Simulation summary

solid Pt(C9H5F5NO)2 (C9H5F5NO has SMILES [O-]C(=Cc1ccccn1)C(F)(F)C(F)(F)F), molecular crystal, sp. gr. P21/c, Z(primitive) = 2, assumed isotypic with the Pd analogue by PBE0-D4//rev-vdW-DF2 (remark: the same calculation in rev-vdW-DF2 missed its lab check on differences between like compounds) -> molar enthalpy of sublimation at T = 298 K 144.9 kJ/mol
wurtzite beryllium monoxide (P6_3mc), interstitial zinc atom, lowest-energy state along the hop path by hybrid DFT (HSE06) (remark: a rival form or path lies close; not checked against measurements) -> defect relaxation volume for q = 0 21.1 Å³